[PET-OMat-S (machine-learned potential)] Co4Pt2Ni2Al3Si in Fmm2: Voigt–Reuss–Hill shear modulus = 25.42 GPa, Young's modulus (Voigt–Reuss–Hill average) = 71.99 GPa, max. Γ phonon freq. (computed cell) = 412.9 cm⁻¹, mixing energy relative to Co2PtNiSi2 and Co2PtNiAl2 in the P-4m2 structure = -8.765 meV/atom, polycrystalline Poisson's ratio ν (Hill average) = 0.416, v_L (polycrystal) = 4.587 km s⁻¹
[DFT-PBEsol] LaHfSbO6 in P312: Voigt–Reuss–Hill shear modulus = 54.72 GPa, Young's modulus (Voigt–Reuss–Hill average) = 144.7 GPa, elastic constant C11 = 252.4 GPa, elastic constant C12 = 127.3 GPa, elastic constant C13 = 94.25 GPa
[SevenNet-0 (machine-learned potential)] V3Ta2WC6 in P4mm: Voigt–Reuss–Hill shear modulus = 59.66 GPa, Young's modulus (Voigt–Reuss–Hill average) = 168.9 GPa, elastic constant C11 = 414.6 GPa, elastic constant C12 = 331.6 GPa, elastic constant C13 = 248.6 GPa, elastic constant C33 = 514.8 GPa
[DFT-r2SCAN] ordered AgAl0.5In0.5O2 in C2/m: Voigt–Reuss–Hill shear modulus = 44.73 GPa, Young's modulus (Voigt–Reuss–Hill average) = 121.7 GPa, max. Γ phonon freq. (computed cell) = 660.4 cm⁻¹, mixing energy relative to AgAlO2 and AgInO2 in the R-3m structure = 59.18 meV/atom, polycrystalline Poisson's ratio ν (Hill average) = 0.360, v_L (polycrystal) = 5.481 km s⁻¹
[PET-OMat-S (machine-learned potential)] CsYSTe in R3m: Voigt–Reuss–Hill shear modulus = 19.69 GPa, Young's modulus (Voigt–Reuss–Hill average) = 49.20 GPa, elastic constant C11 = 59.78 GPa, elastic constant C12 = 17.51 GPa, elastic constant C13 = 19.01 GPa, elastic constant C33 = 64.20 GPa
[PET-OMAD-S (machine-learned potential)] cubic BaNbO3, at p = 10 GPa: Voigt–Reuss–Hill shear modulus = 102.5 GPa, Young's modulus (Voigt–Reuss–Hill average) = 266.8 GPa, elastic constant C11 = 419.5 GPa, elastic constant C12 = 125.6 GPa, elastic constant C44 = 80.32 GPa, polycrystalline Poisson's ratio ν (Hill average) = 0.301
[PET-OMAD-S (machine-learned potential)] strontium pernitride in I4/mmm: Voigt–Reuss–Hill shear modulus = 28.15 GPa, Young's modulus (Voigt–Reuss–Hill average) = 75.39 GPa, elastic constant C11 = 91.28 GPa, elastic constant C12 = 79.89 GPa, elastic constant C13 = 20.92 GPa, elastic constant C33 = 313.4 GPa
[PET-OMAD-S (machine-learned potential)] Ga2Si2O7 in C2/m: Voigt–Reuss–Hill shear modulus = 61.41 GPa, Young's modulus (Voigt–Reuss–Hill average) = 165.4 GPa, max. Γ phonon freq. (computed cell) = 1198 cm⁻¹, polycrystalline Poisson's ratio ν (Hill average) = 0.347, v_L (polycrystal) = 7.670 km s⁻¹, S-wave velocity of the polycrystalline material = 3.712 km s⁻¹
[DFT-PBEsol] ordered Cd0.75Hg0.25S0.25Te0.75 in P3m1: Voigt–Reuss–Hill shear modulus = 13.62 GPa, Young's modulus (Voigt–Reuss–Hill average) = 37.04 GPa, elastic constant C11 = 62.54 GPa, elastic constant C12 = 36.83 GPa, elastic constant C13 = 31.24 GPa, elastic constant C33 = 73.65 GPa
[PET-OMat-S (machine-learned potential)] MnSTe in F-43m: Voigt–Reuss–Hill shear modulus = 31.12 GPa, Young's modulus (Voigt–Reuss–Hill average) = 78.16 GPa, elastic constant C11 = 89.15 GPa, elastic constant C12 = 35.41 GPa, elastic constant C44 = 34.33 GPa, polycrystalline Poisson's ratio ν (Hill average) = 0.256
[MACE-MPA-0 (machine-learned potential)] Ti4GaC2S in P-6m2: Voigt–Reuss–Hill shear modulus = 110.2 GPa, Young's modulus (Voigt–Reuss–Hill average) = 268.4 GPa, elastic constant C11 = 309.8 GPa, elastic constant C12 = 85.90 GPa, elastic constant C13 = 89.47 GPa, elastic constant C33 = 278.7 GPa
[PET-OMAD-S (machine-learned potential)] Zn2AsN3 in Cmc2_1: Voigt–Reuss–Hill shear modulus = 75.91 GPa, Young's modulus (Voigt–Reuss–Hill average) = 196.4 GPa, max. Γ phonon freq. (computed cell) = 781.1 cm⁻¹, polycrystalline Poisson's ratio ν (Hill average) = 0.294, v_L (polycrystal) = 6.627 km s⁻¹, S-wave velocity of the polycrystalline material = 3.582 km s⁻¹
[DFT-r2SCAN] ordered Ti2Mg0.25Cd0.75 in C2/m: Voigt–Reuss–Hill shear modulus = 38.80 GPa, Young's modulus (Voigt–Reuss–Hill average) = 102.2 GPa, max. Γ phonon freq. (computed cell) = 303.7 cm⁻¹, mixing energy relative to Ti2Mg and Ti2Cd in the I4/mmm structure = -9.805 meV/atom, polycrystalline Poisson's ratio ν (Hill average) = 0.317, v_L (polycrystal) = 5.061 km s⁻¹
[DFT (LDA)] LaAuO in P4/nmm: Voigt–Reuss–Hill shear modulus = 24.94 GPa, Young's modulus (Voigt–Reuss–Hill average) = 68.59 GPa, elastic constant C11 = 137.5 GPa, elastic constant C12 = 66.03 GPa, elastic constant C13 = 70.62 GPa, elastic constant C33 = 134.9 GPa
[PET-MAD-S 1.6 (machine-learned potential)] Ba8Cu3Au in C2/m: Voigt–Reuss–Hill shear modulus = 9.95 GPa, Young's modulus (Voigt–Reuss–Hill average) = 25.16 GPa, max. Γ phonon freq. (computed cell) = 101.0 cm⁻¹, mixing energy relative to Ba2Cu and Ba2Au in the I4/mmm structure = -1.432 meV/atom, polycrystalline Poisson's ratio ν (Hill average) = 0.264, v_L (polycrystal) = 2.472 km s⁻¹
[PET-OMAD-S (machine-learned potential)] HfNbCu2Si4 in P4mm: Voigt–Reuss–Hill shear modulus = 86.12 GPa, Young's modulus (Voigt–Reuss–Hill average) = 215.6 GPa, elastic constant C11 = 233.6 GPa, elastic constant C12 = 123.3 GPa, elastic constant C13 = 97.76 GPa, elastic constant C33 = 205.5 GPa